Computed values

Task: estimate the r²SCAN (Freysoldt) result for threefold F in HfO2, 2 nm on 1.07 nm of SiO2 with a dipole of +0.4 V.
Answer: binding energy 0.000 eV, log10 of the threshold drift in mV -0.862, log10 of the gate leakage in A/cm² -2.65 and log10 of the telegraph noise in µV 1.88